Simulation summary

## YHf5N6 (space group C2/m), (010) surface plane, thickness t = 14.5 Å
PET-OMat-S (machine-learned potential) results
surface energy: 2.55 J/m²

## CuAuO2 (space group P63/mmc), (10-10) surface plane, thickness t = 12.9 Å
r²SCAN+D4 results
remark: doubtful: it includes the strain energy of another functional's geometry
surface energy: 0.93 J/m²